[DD-r²SCAN] rutile SnO2 (P42/mnm), Rh on Sn's site, in its lowest form at each charge (remark: the supercell may bias an open shell's anisotropy; not checked against measurements): strain derivative of the defect formation energy, dE_f/dε, for biaxial tension in the (001) plane, q = +1, EF at the VBM = 116 meV/%, formation energy strain slope, uniaxial tension ∥ [100], q = +1, EF − E_VBM = 0 = 23 meV/%
[DD-r²SCAN] cubic scandia (Ia-3), N_O–N_O, most stable configuration of each charge state (remark: the supercell may bias an open shell's anisotropy; not checked against measurements): lowest (most negative or least positive) strain derivative of the formation energy among defect orientations, (001) biaxial tension, charge state +3, Fermi level at the valence band maximum = -206 meV/%, (dE_f/dε_∥)_max over orientations, (001) biaxial strain, tension positive, q = +3, EF = E_VBM = -75 meV/%, lowest slope of formation energy vs. tensile strain among defect orientations, uniaxial stress along [110], charge +3, Fermi level at the valence band maximum = -85 meV/%, maximum strain derivative of the defect formation energy over orientations, uniaxial tension along [110], charge state +3, Fermi level at the VBM = 15 meV/%
[r2SCAN] beta-Ga2O3 (C2/m), N on O's site next to Zr on Ga's site, in its lowest form at each charge (remark: the pair may not be bound; the supercell may bias an open shell's anisotropy; not checked against measurements): strain derivative of the defect formation energy, dE_f/dε, for biaxial tension in the (001) plane, q = +1, EF at the VBM = -221 meV/%, formation energy strain slope, uniaxial tension ∥ [100], q = +1, EF − E_VBM = 0 = -53 meV/%
[HSE06] monoclinic zirconium dioxide, Sc_Zr–Ta_Zr, most stable configuration of each charge state (remark: the supercell may bias an open shell's anisotropy; not checked against measurements): strain derivative of the defect formation energy, dE_f/dε, for biaxial tension in the (001) plane, q = -1, EF at the VBM = 12 meV/%, formation energy strain slope, uniaxial tension ∥ [100], q = -1, EF − E_VBM = 0 = -26 meV/%
[HSE06] zircon-type hafnium silicate, La_Hf–Ti_Hf, most stable configuration of each charge state (remark: the supercell may bias an open shell's anisotropy; not checked against measurements): strain derivative of the defect formation energy, dE_f/dε, for biaxial tension in the (001) plane, q = +1, EF at the VBM = -150 meV/%, lowest slope of formation energy vs. tensile strain among defect orientations, uniaxial stress along [100], charge +1, Fermi level at the valence band maximum = -78 meV/%, maximum strain derivative of the defect formation energy over orientations, uniaxial tension along [100], charge state +1, Fermi level at the VBM = -65 meV/%
[DD-r²SCAN] alpha-quartz silica, N_O–Na_i, most stable configuration of each charge state (remark: the supercell may bias an open shell's anisotropy; not checked against measurements): strain derivative of the defect formation energy, dE_f/dε, for biaxial tension in the (001) plane, q = +1, EF at the VBM = -94 meV/%, lowest slope of formation energy vs. tensile strain among defect orientations, uniaxial stress along [100], charge +1, Fermi level at the valence band maximum = -76 meV/%, maximum strain derivative of the defect formation energy over orientations, uniaxial tension along [100], charge state +1, Fermi level at the VBM = 1 meV/%
[HSE06] ZnTe (F-43m), vacancy of Zn next to a vacancy of Zn, in its lowest form at each charge (remark: the pair may not be bound; not checked against measurements): lowest (most negative or least positive) strain derivative of the formation energy among defect orientations, (001) biaxial tension, charge state -4, Fermi level at the valence band maximum = 65 meV/%, (dE_f/dε_∥)_max over orientations, (001) biaxial strain, tension positive, q = -4, EF = E_VBM = 80 meV/%, lowest slope of formation energy vs. tensile strain among defect orientations, uniaxial stress along [110], charge -4, Fermi level at the valence band maximum = 32 meV/%, maximum strain derivative of the defect formation energy over orientations, uniaxial tension along [110], charge state -4, Fermi level at the VBM = 44 meV/%
[DD-r²SCAN] Si2N2O (Cmc21), C on N's site next to C on N's site, in its lowest form at each charge (remark: the supercell may bias an open shell's anisotropy; not checked against measurements): rate of change of formation energy with (001) in-plane biaxial tensile strain at charge 0 = -94 meV/%, dE_f/dε (uniaxial stress ∥ [100], tensile ε > 0, q = 0) = -14 meV/%
[r2SCAN] MgO (magnesium oxide) (Fm-3m), Ni_Mg center, most stable configuration of each charge state (remark: the supercell may bias an open shell's anisotropy; not checked against measurements): lowest (most negative or least positive) strain derivative of the formation energy among defect orientations, (001) biaxial tension, charge state +1, Fermi level at the valence band maximum = 3 meV/%, (dE_f/dε_∥)_max over orientations, (001) biaxial strain, tension positive, q = +1, EF = E_VBM = 67 meV/%, lowest slope of formation energy vs. tensile strain among defect orientations, uniaxial stress along [110], charge +1, Fermi level at the valence band maximum = 2 meV/%, maximum strain derivative of the defect formation energy over orientations, uniaxial tension along [110], charge state +1, Fermi level at the VBM = 32 meV/%